When NiAu2GaO6 (space group C2/c) is calculated with r²SCAN+U, the effective mass of electrons is 2.80 m_0.
When RbAgAuBr6 (space group P1) is calculated with r²SCAN+rVV10, the effective mass of electrons is 5.60 m_0.
When MgV2O4 (space group P1) is calculated with r²SCAN+U, the effective mass of electrons is 18.00 m_0.
We ran r²SCAN+rVV10 on Li2AgBr2Cl (space group Cmc21) and found that its effective mass of electrons is 0.44 m_0.
We ran r²SCAN+U on cotunnite-type MnF2 (space group Pnma) and found that its effective mass of electrons is 0.48 m_0.
When CsB9H14 (space group P-1) is calculated with r2SCAN, the effective mass of electrons is 3.70 m_0.
We ran r²SCAN+rVV10 on K2Zn2CrSe4 (space group C2/m) and found that its effective mass of electrons is 1.70 m_0.
We ran r²SCAN+rVV10 on C11H9Cl2NO2 (space group P-1) and found that its effective mass of electrons is 4.10 m_0.
When CaCoF4 (space group I4/mcm) is calculated with r²SCAN+U, the effective mass of electrons is 3.00 m_0.
We ran r²SCAN+U+rVV10 on Na2PbNiCl6 (space group R3) and found that its effective mass of electrons is 43.00 m_0.
We ran r²SCAN+rVV10 on Tl2PdI2Br4 (space group C2/m) and found that its effective mass of electrons is 0.48 m_0.
When CsLaTeS (space group R3m) is calculated with r²SCAN+rVV10, the effective mass of electrons is 0.59 m_0.
We ran r2SCAN on La2TiVN5 (space group Cmc21) and found that its effective mass of electrons is 0.74 m_0.
When Tb(IO3)3 (space group P21/c) is calculated with r2SCAN, the effective mass of electrons is 2.30 m_0.
When C11H19N3O3 (space group P1) is calculated with r²SCAN+rVV10, the effective mass of electrons is 5.20 m_0.
When RbBrCl2 (space group R-3m) is calculated with r²SCAN+rVV10, the effective mass of electrons is 1.30 m_0.